Computed values

We ran DFT-r2SCAN on an extra Rh atom in amorphous Zr41Si11N48 (relaxed from the largest voids, mean over sites) (remark: this method missed its lab check; a learned potential made the glass; single hops understate the barrier to diffusion) and found that its barrier of the easiest single hop is 1.06 eV and its solution energy at the easiest hop's saddle (against bulk Rh) is 0.84 eV.

When polar orthorhombic (Pca21) Hf0.5Zr0.5O2 with Ce on 6.25% of the cation sites ((001) film at +3% biaxial strain, one quasi-random Hf15Zr15Ce2O64 cell, single domain, axis 1 the long one and 3 along the polarization as counted from fluorite) is calculated with DFT-PBEsol (remark: not checked against measurements), the piezoelectric constant e33 is -2.56 C/m², the piezoelectric constant e31 is -3.95 C/m², the piezoelectric constant e32 is -2.37 C/m², the piezoelectric constant e15 is -0.75 C/m² and the piezoelectric constant e24 is 0.35 C/m².

When an In atom (neighbours O at 2.04, 2.13, 2.19, 2.20 and 2.24 Å; nearest metal Ga at 3.13 Å; 2.39 Å from the defect) at an O vacancy (charge +1; the missing O was bonded to 1 In, 1 Ga and 2 Zn; nearest metals Ga at 1.9 Å, Zn at 2.3 Å, In at 2.4 Å, Zn at 2.4 Å and In at 3.6 Å) in amorphous InGaZnO₄ (a-InGaZnO₄) is calculated with HSE06 on r2SCAN geometries (remark: not checked against measurements; a learned potential made the glass; it may ionize in a larger cell; this method's Ga and In couplings were 30 to 70% too small in two measured radicals; the isotropic part lacks core polarization; this form is never the stable one in HSE06), the isotropic ¹¹⁵In hyperfine coupling is 177 MHz, the principal ¹¹⁵In hyperfine value (smallest in size) is 170 MHz, the principal ¹¹⁵In hyperfine value (middle in size) is 170 MHz and the principal ¹¹⁵In hyperfine value (largest in size) is 192 MHz.

When a (111) SrTiO₃/BaTiO₃ perovskite SL ((m, n) = (1, 1) cation planes, stress σ = 0, SG R3m, pc axes a ≤ b ≤ c) is calculated with DFT (LDA) (remark: the same calculation in r2SCAN+rVV10 missed its lab check; the cell is polar, so this may be a frozen ferroelectric's response; omits the quantum motion that keeps real SrTiO3 non-polar), the soft-mode frequency along a is 82 cm-1, the soft-mode frequency along b is 82 cm-1, the soft-mode frequency along c is 82 cm-1, the soft-mode share of the ionic permittivity along a is 0.63, the soft-mode share of the ionic permittivity along b is 0.63 and the soft-mode share of the ionic permittivity along c is 0.63.

We ran transition-state theory on optB88-vdW//r2SCAN+rVV10 on the reaction O-H* + Ge2H6 → O-GeH2(GeH3)* + H2 on methylated a-SiO₂ (SiOCH model) with 2.8 Si-CH₃ and 1.4 OH per nm² (in-plane cell area 1.45 nm², pressure of the gas 10 Pa) (remark: r2SCAN+rVV10 missed its lab check on sticking probabilities; one patch of a glass that a learned potential made; the slab may have a lower form) and found that its Arrhenius activation energy of the reaction from the adsorbed state (250 °C) is 1.81 eV, its log10 of the rate constant of the reaction from the adsorbed state in s⁻¹ (250 °C) is -5.7, its log10 of the reverse rate constant in s⁻¹ (250 °C) is -8.3 and its log10 of the reaction probability per collision (250 °C) is -16.6.

We ran PBEsol ΔSCF on r2SCAN+rVV10 geometries on a C atom (in C4H9O; bonded to 2 H, O and C) of reacted butanal (turned into C4H9O (with H from the slab, on Si)) on Si(100)-(2×1):H with H–Si–Si–H dimers (adsorption density 0.85 nm⁻²) (remark: other products may be lower) and found that its core-level C 1s binding energy (from the vacuum level of the adsorbate-free surface, calibrated to one measured line) is 290.66 eV.

We ran PBEsol + Boltzmann transport with a constant mean free path on La₃Nb₂N₆ (lanthanum niobium nitride) (I4/mmm, No. 139) (r2SCAN-relaxed structure) (remark: the same calculation in r2SCAN missed its lab check; so anisotropic that a polycrystal's value can lie far from the mean) and found that its ordinary weak-field Hall coefficient at 295 K (negative if electron-like) (field along a) is -21.5 ×10⁻¹⁰ m³/C, its ordinary weak-field Hall coefficient at 295 K (negative if electron-like) (field along c) is -9.06 ×10⁻¹⁰ m³/C and its ordinary weak-field Hall coefficient at 295 K (negative if electron-like) (averaged over directions) is -17.3 ×10⁻¹⁰ m³/C.

We ran DFT-r2SCAN on alumina (R-3c, No. 167) (corundum lattice, compressive loading in the [0001] direction, remaining stresses relaxed to zero) and found that its Young's modulus (at small strain) is 465 GPa.

When the reaction [C3H7O]* + HfCp(NMe2)3 → NMe2* + [C3H7O]Hf(C5H5)(NMe2)2 (HfCp(NMe2)3 = (cyclopentadienyl)tris(dimethylamido)hafnium) at a full inhibitor layer of isopropanol (bound by iPrOH → C3H7O* + ½ H2; 3.8 per nm²) on clean (0001) facet of Ru (in-plane cell area 1.57 nm², pressure of the gas 10 Pa) is calculated with transition-state theory on optB88-vdW//r2SCAN+rVV10 (remark: not checked against measurements; an unconfirmed saddle; with estimated vibrations), the log10 of the rate constant of the reaction from the adsorbed state in s⁻¹ (250 °C) is -6.5.

When a substrate-free HfO₂ film 5 cation layers thick, cut parallel to the (101) plane of the tetragonal P42/nmc crystal (Miller indices refer to a 3.6 × 3.6 × 5.2 Å cell, 4 O per 45 Å² cell on each surface replaced by 2 F each) is calculated with r2SCAN+rVV10 (remark: not checked against measurements; it may have no barrier to the lower form; only metastable; the k-mesh can miss a band edge), the ionisation energy (mean of both faces) is 9.74 eV, the electron affinity (mean of both faces) is 4.45 eV and the calculated band gap (counting any surface states) is 5.3 eV.

We ran DFT-HSE06 on a Hf atom (bonded to 6 O at 2.04 to 2.30 Å and 1 H at 2.07 Å; bonded to the added H; 1.4 Å into the monoclinic HfO2 from the interface) at an O vacancy with added 2 H (charge +2; 0.9 Å into the monoclinic HfO2 from the interface) in a stack of monoclinic HfO₂(001) film on an amorphous SiO₂ substrate (remark: one small model of the interface) and found that its intrinsic-atomic-orbital (IAO) charge of Hf (ground state) is 1.59 e.

When a Cl interstitial defect (Clᵢ) in gallium nitride is calculated with DFT-HSE06, the distance from the Cl atom to its nearest neighbour, N (charge +1) is 1.68 Å and the distance from the Cl atom to its nearest neighbour, Ga (charge -1) is 2.11 Å.

We ran r2SCAN+rVV10//PBE0-D3(BJ) on the gas-phase reaction CH3CH2CCH → CH3CHCCH + H (remark: not checked against measurements) and found that its reaction enthalpy at 298 K is 335.9 kJ/mol.

We ran DFT-r2SCAN on an O atom (bonded to 3 In and 1 Ga; 3.19 Å from the defect) at an O vacancy (charge +2; the missing O was bonded to 3 In and 1 Zn; nearest metals In at 2.1 Å, Zn at 2.1 Å, In at 2.3 Å, In at 2.7 Å and In at 3.3 Å) in amorphous In-Ga-Zn-O (In:Ga:Zn = 2:1:2) (remark: such values missed their lab check; a learned potential made the glass) and found that its quadrupole coupling C_Q of ¹⁷O is -4.29 MHz and its field-gradient asymmetry η is 0.23.

We ran ωB97X-D3(BJ) on gaseous MnOBr⁺ (sextet, rearranged, cation of: bromooxomanganese) and found that its Mn-O distance is 1.831 Å, its Mn-Br distance is 2.533 Å and its Br-Mn-O angle is 46 degrees.

When Ir(C₂H₅)Cl₂(ads) → IrCl₂(ads) + C₂H₅(ads) on Ir(111) is calculated with rev-vdW-DF2 (remark: this method missed its lab check; only an estimate, as no saddle converged), the activation barrier from the adsorbed reactant is 0.43 eV.

We ran r2SCAN-D4//ωB97X-D3(BJ) on the initial complex of RuF₅ with Si₂H₆ on the gas-phase ligand-exchange pathway to RuHF₄ + SiH₃SiH₂F (quartet spin state) (remark: not checked against measurements) and found that its enthalpy at 298 K relative to the separated reactants is -85.6 kJ/mol.

We ran r2SCAN+rVV10 on bis(ethylcyclopentadienyl)ruthenium adsorbed on a full inhibitor layer of trichloro(propyl)silane (bound by Si(nPr)Cl3 → SiC3H7Cl2* + Cl*; 1.7 per nm²) on bare (100) face of TiN (surface cell area 1.78 nm²) and found that its shortest distance from the molecule's H to an inhibitor's Cl is 2.63 Å, its height of the precursor's Ru above the undisturbed layer's top heavy atom is 1.0 Å and its net Bader charge of the adsorbed molecule is 0.00 e.

When Ta_2 cluster on monolayer WS₂ (unreacted adsorbed state) is calculated with rev-vdW-DF2 (remark: the same calculation in r2SCAN+rVV10 missed its lab check; a much lower form may have been missed; rests on an intact structure that is metastable against reacting with the surface; the heaped form may be barely stable, or a saddle), the energy of the heaped or upright form less the flat-lying form is 1.15 eV.

We ran RPBE on Sigma-3 (110)/(114)[1-10] asymmetric tilt grain boundary in face-centered cubic Cu (remark: the same calculation in r2SCAN missed its lab check) and found that its grain boundary energy is 0.384 J/m².

When a freestanding 3.08 nm (111) film of silver (Fm-3m, No. 225) (number of atomic layers: 13, T: 300 K, transport axis: [10-1]) is calculated with PBEsol + non-self-consistent spin-orbit coupling on rescaled r2SCAN geometries (remark: not checked against measurements), the ballistic conductance per width (Fermi level shifted by -0.2 eV) is 35.0 G₀/nm, the ballistic conductance per width (Fermi level shifted by -0.1 eV) is 35.5 G₀/nm, the ballistic conductance per width (Fermi level shifted by +0.1 eV) is 36.2 G₀/nm and the ballistic conductance per width (Fermi level shifted by +0.2 eV) is 36.4 G₀/nm.

We ran B3LYP-D4/C-PCM with no outer waters on [Ni(C₂H₄NO₂)(H₂O)₄]⁺ in aqueous solution (octahedral, triplet, ligand bound by 1 O on N and 1 carbonyl O, protonated at amide N; ligand, in any protonation state: acetohydroxamate) (remark: a structure keeps a stray imaginary mode) and found that its bond length from Ni to the ligand's O on N is 2.017 Å, its bond length from Ni to the ligand's carbonyl O is 2.044 Å, its shortest bond length from Ni to water is 2.104 Å and its longest bond length from Ni to water is 2.126 Å.

When one Ga atom on free-standing single-layer h-BN with a tetravacancy (one N and its three neighbours) having 6 H-terminated rim atoms, one H each is calculated with RPBE on r2SCAN+rVV10 geometries (remark: the same calculation in r2SCAN+rVV10 missed its lab check), the binding energy (at its deepest site, against the free atom, positive if bound) is 0.07 eV, the energy relative to the free atom (at the transition state for passing through) is 1.17 eV, the energy relative to an adatom on the pristine sheet (at its deepest site) is -0.15 eV and the energy relative to an adatom on the pristine sheet (at the transition state for passing through) is 1.10 eV.

When the reaction O-GaMe2* + O → O-GaMe(CH2)* + OH (hydrogen abstraction by a radical; following O-H* + GaMe3 → O-GaMe2* + CH4; the grafted Ga is bonded to one O and one OH of the surface) on hydroxylated β-Ga₂O₃(010) with 5.8 terminal and 5.8 bridging OH/nm² (1.37 nm² supercell) is calculated with rev-vdW-DF2//r2SCAN+rVV10 (remark: not checked against measurements; a spin crossing wasn't calculated), the activation barrier (from the adsorbed state) is 0.12 eV and the transition-state energy (relative to the separated reactants) is -0.56 eV.

We ran HSE06 on r2SCAN geometries on an O atom (bonded to 3 In; 3.26 Å from the defect) at an O vacancy (charge 0; the missing O was bonded to 2 In, 1 Ga and 1 Zn; nearest metals In at 1.5 Å, In at 1.7 Å, Ga at 2.3 Å, Zn at 2.9 Å and Ga at 3.4 Å) in amorphous In-Ga-Zn-O (In:Ga:Zn = 3:1:2) (remark: such values missed their lab check; a learned potential made the glass; includes a lasting rearrangement of the glass) and found that its quadrupole coupling C_Q of ¹⁷O is 4.55 MHz.

We ran RPBE//rev-vdW-DF2 on the decomposition step of surface-bound cyclic CCCH₂CHCHCHCHCH₂ to cyclic CCCH₂CHCHCHCHCH plus adsorbed H on Al/Ir-terminated IrAl(110) (remark: not checked against measurements) and found that its reaction energy (each species adsorbed separately) is 0.20 eV.

We ran DFT-PBEsol on the band of the Ge-H stretch of GeH bonded to three Ge (one mode per cell) at the reacting site before the step SiH2Cl2(g) → SiHCl2* + H* (at two bonded surface atoms (bare Ge and bare Ge)) on H/Ge(110) (H-capped everywhere but the reacting site) (1.4 nm² surface cell) and found that its mean length of the stretching bonds is 1.558 Å.

When Mg substituted at the Ta position in non-crystalline Ta₄N₅ (mean of the per-site values) is calculated with RPBE on r2SCAN geometries (remark: not checked against measurements; a learned potential made the glass; some hops differ from the host atom's; only 2 sites gave a value; sites were chosen for an easy hop of the host's atom), the binding energy to a neighbouring Ta vacancy (positive if they attract) is -0.21 eV and the activation energy of the vacancy hop relative to Ta's own (barrier difference less binding) is -0.80 eV.

We ran r2SCAN+rVV10 on monoclinic P21/c HfO₂ with 6.25% cation-site Gd doping and 1.56% of O sites vacant for charge compensation (on a (111) polar-phase template at +3% epitaxial strain, in its own energetically favored orientation, one Hf₃₀Gd₂O₆₃ quasirandom configuration) (remark: not checked against measurements) and found that its shortest edge of the pseudocubic cell is 4.996 Å, its middle edge of the pseudocubic cell is 5.154 Å and its longest edge of the pseudocubic cell is 5.329 Å.

When Y on Ca's site in CaF2 (Fm-3m) is calculated with r2SCAN with HSE06 band edges (remark: a further charge may be stable; this method missed its lab check), the highest stable charge is 1 e and the lowest stable charge is 0.00 e.

When 1/3[1-100](0001) slip in cadmium sulfide (P6₃mc, No. 186) (glide set, εxx = εyy = −2% with z along the slip-plane normal) is calculated with DFT-r2SCAN, the slip vector length is 2.356 Å.

We ran HSE06 on r2SCAN+rVV10 geometries on Sc,F-codoped polar orthorhombic ZrO₂ (Pca2₁) with Sc on 12.5% of cation sites and F on 6.25% of anion sites (at zero stress, one Zr₂₈Sc₄O₆₀F₄ SQS realization, spatially uniform switching, roles of polar and spacer layers exchanged) (remark: not checked against measurements) and found that its switching barrier is 73.6 meV per formula unit.